First-principles data

At the DFT-r2SCAN level, gadolinium oxyselenide (Gd2O2Se) (space group P-3m1) (T/K = 300) shows a lattice thermal conductivity along the a axis of 15 W/m·K, a κ_ph ∥ b of 15 W/m·K and a κ_L along c of 9.7 W/m·K.